Calculated properties

SrPdAl3 intermetallic (#107) ([001]–[110] shear strain: +1.12%) was studied in HISS, where its calculated Eg equals 0.0 eV.
Within GGA-PBEsol, B4P2AsSb (#115) is found to have an aggregate shear-wave velocity VS of 5.212 km/s and a θD from elastic constants of 717.3 K.
Within PBEsol on HSE06 bands+SOC, zinc-blende gallium nitride is found to have a mean mobility of electrons over crystal directions at room temperature of 2087 cm2/V·s, a mean electron mobility in the plane of strain at room temperature of 2087 cm2/V·s, an electron mobility perpendicular to the strained plane at room temperature of 2087 cm2/V·s, a hole mobility μh at room temperature (averaged over directions) of 93.53 cm2/V·s, a mean μp within the strained plane at room temperature of 93.53 cm2/V·s and a p-type carrier mobility at room temperature, perpendicular to the plane of applied strain of 93.53 cm2/V·s. Measurements on GaN (F-43m) find an electron mobility of 760 cm²/(V s) (β, 300 K) and a hole mobility of 40 cm²/(V s) (zincblende, 8e+16 carriers per cm³, p-type, highest measured).
Within AM05, Ti3Al5 intermetallic (#42) is found to have an E_form of -0.2 eV atom⁻¹.